Simulation summary

Task: estimate the r²SCAN molecular dynamics result for the recoil ejection of Cl from the surface of (100) face of silicon, 2×1 reconstructed and covered with one hydrogen per dimer atom, after 6.8 hydrogen atoms per square nanometer are swapped for chlorine (PKA: outermost Cl with 1 Cl–Si bond to the surface, E_PKA = 5.111 eV, direction: outward normal, cell: 1.18 nm², temperature: 0 K, one trajectory).
Answer: force pulling the Cl back (at 10.13 fs) 2.74 eV/Å, force pulling the Cl back (at 22.51 fs) 2.40 eV/Å, force pulling the Cl back (at 38.02 fs) 1.89 eV/Å, force pulling the Cl back (at 58.61 fs) 1.01 eV/Å and force pulling the Cl back (at 82.46 fs) 0.36 eV/Å

Task: estimate the r²SCAN molecular dynamics result for the recoil ejection of Cl from the surface of chlorinated monoclinic HfO2(-111), with 2.3 terminal Cl and 6.9 bridging Cl per nm² (T = 0 K, cell area A = 1.31 nm², E_recoil = 6.276 eV, outward and ⊥ surface, Cl bound to 2 substrate Hf atoms, height −0.69 Å relative to the topmost atom, single trajectory).
Answer: force pulling the Cl back (at 9.17 fs) 2.36 eV/Å, force pulling the Cl back (at 19.6 fs) 2.37 eV/Å, force pulling the Cl back (at 29.52 fs) 1.94 eV/Å, force pulling the Cl back (at 43.26 fs) 1.46 eV/Å, force pulling the Cl back (at 59.35 fs) 1.07 eV/Å and force pulling the Cl back (at 77.29 fs) 0.75 eV/Å

Q: What does r²SCAN molecular dynamics give for the recoil ejection of Cl from the surface of initially bare TiN(100), then modified (N replaced by 3 Cl: 1.4 per nm²) (T = 0 K, cell area A = 0.71 nm², E_recoil = 4.784 eV, outward and ⊥ surface, Cl bound to 4 substrate Ti atoms, height −0.95 Å relative to the topmost atom, single trajectory) (remark: the fragment may still share charge with the slab where its flight was stopped)?
A: The force pulling the Cl back (at 10.17 fs) is 1.52 eV/Å, the force pulling the Cl back (at 21.81 fs) is 1.86 eV/Å, the force pulling the Cl back (at 35.2 fs) is 1.62 eV/Å, the force pulling the Cl back (at 48.24 fs) is 1.30 eV/Å, the force pulling the Cl back (at 65.08 fs) is 0.82 eV/Å and the force pulling the Cl back (at 87.53 fs) is 0.44 eV/Å.